When PbGa₄Ge₃Sb₄O₂₄ (space group Pmm2) is calculated with r²SCAN, the magnetization M is 0.00 μB/atom.